DFT results

Formula  Space group  Case  Method  Volume [Å^3/atom]
SnGeSiO6  P312  -4.5% (0001) biaxial strain  r2SCAN  9.1